Computed values

LaIrAs (I41md) | SCAN | calculated bandgap: 0.00 eV; vs measured: band gap 0 eV (a metal, no gap)